## UPd2Al3 (P6/mmm)
r2SCAN results
remark: not the ground state
net spin moment: 0.4 Bohr magnetons per atom